First-principles data

FrRuCl2F4 (#2) by r²SCAN (remark: not the ground state; doubtful: the cell and its end members may not have kept one structure) -> enthalpy of mixing ΔH_mix from the R-3 end members FrRuF6 and FrRuCl6 5.543 meV atom⁻¹